Computed values

* tetragonal YNiSi in P4/nmm: PBEsol (remark: without LO-TO splitting) ω$_{max}$(Γ) 335 1/cm
* Na5CuSb2 in R-3m: PET-OMat-S+D3(BJ) (machine-learned potential) (remark: without LO-TO splitting) ω$_{max}$(Γ) 263 1/cm
* K2Na2TiTe4 in C222: TM calculated minimum direct energy gap 1.460 eV
* monoclinic Pt$_{2}$AsP$_{3}$ in P2$_{1}$: LAK calculated band gap 1.15 eV
* tetragonal K$_{2}$O in P4$_{2}$/mnm: PBEsol+D3(BJ) (remark: doubtful) directional harmonic mean hole mass ⟨1/m$_{h}$*⟩⁻¹ 2.696 m0
* tetragonal Hf$_{2}$Zr$_{3}$In in P4/mmm: PBEsol compression modulus 100 GPa
* Sc6YBiO12 in R-3: PBEsol (remark: doubtful: two programs disagree under PBEsol) average electron effective mass 3.51 m0
* trigonal Be$_{2}$Zn$_{4}$S$_{5}$Se in P3m1: PBEsol compression modulus 80 GPa
* tetragonal BiSbO$_{4}$ in I4$_{1}$/a: r2SCAN+D3(BJ) wavenumber of the lowest-lying optical phonon at the Brillouin zone centre (negative if imaginary) 66.54 1/cm, mean high-frequency relative permittivity 5.346, static refractive index n(0) averaged over directions 2.312, birefringence (n$_{e}$ − n$_{o}$) -0.035
* trigonal LuAl$_{2}$Si$_{2}$ in P-3m1, +0.8% biaxial strain in the (0001) plane: r2SCAN unit-cell edge length a 4.197 Å, lattice parameter c 6.362 Å, mass density 4.879 g/cm^3, average distance from each atom to its closest neighbor 2.582 Å, shortest Si–neighbor distance in the first coordination shell 2.500 Å, maximum distance from Si to its first-shell neighbors 2.514 Å
* tetragonal TaRh$_{2}$Zn in I4/mmm: PBEsol Θ$_{D}$ (elastic) 361.6 K
* rhombohedral VRuCoSi$_{3}$ in R3m, -2% biaxial strain in the (0001) plane: HISS cell volume per atom 13.3 Å^3/atom